triclinic KHg4Ga5S12 (P1), (01-1) surface
functional: DFT (r2SCAN)
specific surface energy: 0.40 J/m^2

trigonal Ba3HgMn2(SO4)6 (P312), (2-1-12) surface
functional: r2SCAN+U
specific surface energy: 0.43 J/m^2

rhombohedral ScNi3Cu2 (R3m), (02-21) surface, NM calculation
functional: DFT (r2SCAN)
specific surface energy: 2.06 J/m^2

tetragonal HfCu (P4/nmm), (101) surface
functional: DFT (PBEsol)
specific surface energy: 2.22 J/m^2

Na2Ti3Te2 (I4/mmm), (001) surface
functional: r2SCAN+rVV10
specific surface energy: 0.37 J/m^2

rhombohedral Y6WO12 (R-3), (21-31) surface
functional: DFT (r2SCAN)
specific surface energy: 1.04 J/m^2

tetragonal LaCo2P4 (I4/mmm), (211) surface, NM calculation
functional: DFT (PBEsol)
specific surface energy: 1.15 J/m^2

orthorhombic cadmium silicon diphosphide (CdSiP2) (Pna21), (110) surface
functional: r2SCAN+rVV10
specific surface energy: 0.86 J/m^2

tetragonal TiW2Au (P42/mmc), (211) surface
functional: DFT (r2SCAN)
specific surface energy: 2.46 J/m^2

triclinic In14AlSb3As12 (P1), (-134) surface
functional: DFT (r2SCAN)
specific surface energy: 0.55 J/m^2

tetragonal Ta4Mo2Ni16Ge7 (I4/mmm), (213) surface, NM calculation
functional: DFT (r2SCAN)
specific surface energy: 2.07 J/m^2

tetragonal Ni4OsPt10Zn (P4/mmm), (201) surface
functional: DFT (r2SCAN)
specific surface energy: 2.03 J/m^2

orthorhombic TlAg47S24 (Amm2), (120) surface
functional: DFT (r2SCAN)
remark: perhaps lowered by a distortion
specific surface energy: 0.35 J/m^2

orthorhombic HgZn2O3 (Fdd2), (010) surface
functional: DFT (r2SCAN)
specific surface energy: 0.67 J/m^2

cubic BaHgTe2 (Pa-3), (410) surface
functional: r2SCAN+rVV10
remark: perhaps lowered by a distortion
specific surface energy: 0.42 J/m^2

rhombohedral K4Ti9Sb6Te6 (R-3m), (0001) surface
functional: r2SCAN+rVV10
specific surface energy: 0.28 J/m^2